CdInSbS (Cm, no. 8) | r2SCAN meta-GGA | volume per atom 30.5 Å³ per atom
Ti4TaCo3 (P4/mmm, no. 123) | PET-OMat-S (machine-learned potential) | formation energy -0.29 eV per atom
Al4SbAsBi2 (I-4, no. 82) | r2SCAN meta-GGA | mass density 5.187 g/cm³ | average nearest-neighbour interatomic distance 2.579 Å | cell length a 6.146 Å | c lattice constant 12.25 Å | average distance from the Al site to its 4 nearest neighbors 2.662 Å
Mo3TiC2Ge2 (P3m1), on the lattice of Nb3TiC2Ge2 | HSE06 hybrid DFT (remark: doubtful) | density of electronic states g(E) within roughly 0.2 eV on either side of the Fermi level 0.355 states/eV per atom
magnesium indium selenide (P-42m, no. 111) | PET-MAD-S 1.6 (machine-learned potential) | volume per atom 28.7 Å³ per atom
InAlP2 (I-42d), +3% biaxial strain in the (001) plane | rVV10 | total energy per atom referenced to zero strain 12.71 meV per atom | average in-plane stress (tensile positive) 2.784 GPa
Cu2HgGeSSe3 (Cm, no. 8) | r2SCAN meta-GGA | min. optical phonon freq. at Γ (imag. as negative) 35.86 cm⁻¹
Ga2SnGeSe2 (Cm, no. 8) | rVV10 | volume per atom 27.6 Å³ per atom